First-principles data

ZrBa₂NaN₃ (P4/nmm, #129) (NM calculation) was studied in r²SCAN, where its cell volume per atom equals 19 Å3/atom.
Within r²SCAN+D4, Sb₂TeSe₂ (R3m, #160) is found to have a density of 6.01 g cm⁻³ and an energy relative to competing phases of 12 meV per atom.
Within HSEsol, CuPN2 (I-42d) is found to have a calculated electronic band gap of 3.3 eV.
Within r²SCAN, LiMgMn2S4 (Pc) is found to have a maximum local moment m_max of 3.97 μ_B, a saturation magnetic polarisation J_s of 0.61 T, an abs(P(E_F)) of 100 % and an energy of the lowest non-ferromagnetic order relative to the ferromagnetic state of 8.7 meV per magnetic atom.
WTiC₂ (P6₃/mmc, #194) was studied in r²SCAN, where its E_f equals -0.4 eV per atom.
Within GGA-PBE, PbCa₃ (Pm3̄m, #221) is found to have a density of 4.15 g cm⁻³, a cohesion energy of 2.55 eV per atom and a D(E_F) of 0.28 per eV per atom.
Cr₅KS₈ (C2/m, #12) was studied in r²SCAN, where its E_f equals -1.1 eV per atom.
Within r²SCAN, FeMn₃Sc₂ (Cmcm, #63) (remark: the magnetic order is undecided) is found to have a maximum local moment m_max of 3.37 μ_B, a saturation magnetic polarisation J_s of 0.42 T, an abs(P(E_F)) of 1 % and an energy of the lowest non-ferromagnetic order relative to the ferromagnetic state of -130 meV per magnetic atom.
Within r²SCAN, Ta2V2CrOs3 (Pm) is found to have a density of 15.30 g cm⁻³, a cohesion energy of 6.87 eV per atom and a D(E_F) of 0.77 per eV per atom.
Within PBE linear response, Monte Carlo, LiMn2Ge (Cmcm) (transition: Néel) is found to have a Néel point calculated by the linear-response method of 691 K.
Within HSE, Al₂Mg₂SbSe₅ (P3̄m1, #164) is found to have a calculated electronic band gap of 1.0 eV.
Within r²SCAN, Li2CuN (P63/mmc) is found to have an E_f of -0.1 eV per atom.
Rb₄Cs₂SbP (R3̄m, #166) was studied in r²SCAN+rVV10, where its net magnetic moment μ equals 0.0 μB/atom.
CaBaSi (Pnma, #62) was studied in GGA-PBE, where its cell volume per atom equals 33 Å3/atom.
FeRhO₄H₂ (P2₁/c, #14) was studied in r²SCAN, where its net magnetic moment μ equals 0.0 μB/atom.
Within r²SCAN, PbLi₂Na₂O₄ (C2/m, #12) is found to have a calculated electronic band gap of 1.9 eV.